- CsCaLaCl6 (P312), on the lattice of CsCaLaBr6: vdW-DF3-opt1 (remark: doubtful: it relaxed to a cell whose proportions differ from the given one's by over 8%) computed smallest valence-to-conduction band gap at the same k-point 4.953 eV
- NbO-type WN: DFT (r2SCAN) cell length a 4.108 Å, ρ 14.21 g/cm³, average distance from each atom to its closest neighbor 2.054 Å; vs experiment: WN (phase not stated): density = 15.94 g/cm³